With DFT (r2SCAN), we obtain for an O atom (bonded to 1 In, 1 Ga and 1 Zn; 2.80 Å from the defect) at interstitial H (charge -1; as H on metal; nearest metals Zn at 1.7 Å, In at 1.9 Å, Ga at 2.9 Å, In at 3.1 Å and Ga at 3.5 Å) in amorphous InGaZnO4 generated with a cooling rate of 270 K/ps (remark: not checked against measurements; a learned potential made the glass; usually not the lowest form at this charge; includes a lasting rearrangement of the glass; without the cell's charged background, about 0.2 eV higher per unit of positive charge; with the core hole its sign may differ) an O 1s BE shift (initial state only) vs. mean O BE of the defect-free film of -0.70 eV and a defect-induced initial-state shift in the O 1s binding energy of the same atom of -0.09 eV. Calculations on reacted O3 (split into CH3O (with CH3 from the slab, with no bond to the surface) and O2 (on C and Si)) on amorphous SiO2 bearing 4.1 silicon-bound CH3 groups per square nanometer (coverage 0.69 × 10¹⁴ cm⁻²) with r²SCAN on r²SCAN+rVV10 geometries (remark: one small patch, and a learned potential made the glass; other products may be lower) yield a ΔVL on adsorption with respect to the adsorbate-free substrate of 0.42 eV.